At the HSE06 level, K4ZnSb2 (space group R-3m, no. 166) shows a calculated band gap of 1.45 eV.
At the SevenNet-0 (machine-learned potential) level, Co8N (space group Fm-3m) (+3% shear strain between [001] and [110]) shows a ΔE vs. the undeformed cell of 2.292 meV atom⁻¹ and a stress in shear of 2.346 GPa.
At the MACE-MPA-0 (machine-learned potential) level, CaRhAg (space group Imma, no. 74) shows a K_0 of 78 GPa.
According to r2SCAN, AlLaAgIn (space group F-43m, no. 216) has an atomic volume of 23.6 Å³/atom.
According to HSEsol, TiV5Sb2 (space group P-4m2) has a calculated band gap of 0.00 eV.
According to r2SCAN+D3(BJ)-ATM, Sr4SbCl5 (space group Immm) (remark: without LO-TO splitting) has a highest Γ-point phonon frequency of 205 cm-1.
According to MACE-MPA-0 (machine-learned potential), ordered Ti0.75Hf0.25Al2 (space group P3m1, no. 156) has a Hill shear modulus of 78.29 GPa, a Hill-averaged Young's modulus of 197.8 GPa, an elastic stiffness c11 of 252.1 GPa, an elastic stiffness c12 of 77.13 GPa, an elastic stiffness c13 of 89.18 GPa and an elastic stiffness c33 of 239.5 GPa.
At the PBEsol level, HgIn2Te3Se (space group Cm, no. 8) shows a longitudinal sound velocity v_l (polycrystalline) of 2.758 km s⁻¹, a v_t (polycrystal) of 1.498 km s⁻¹ and a Debye temperature from elastic constants of 154.9 K.
According to HSE12, zinc silicon diarsenide (ZnSiAs2) (space group R3m, no. 160) (-1% biaxial strain in the (11-20) plane) has an atomic volume of 21.6 Å³/atom.
At the AM05 level, CrB-type nickel monoboride (-4.5% uniaxial strain along [010], other dimensions held) shows a calculated band gap of 0.00 eV. In experiments on unstrained NiB (Cmcm), the band gap is 0 eV (metallic, no gap).
At the PBEsol level, NaRa2O6Br (space group Fm-3m, no. 225) (remark: doubtful) shows a directional harmonic mean hole mass ⟨1/m_h*⟩⁻¹ of 2.587 mₑ.
At the r2SCAN level, KRhSe2 (space group R3m, no. 160) (-1.5% biaxial strain in the (0001) plane) shows a calculated band gap of 1.07 eV.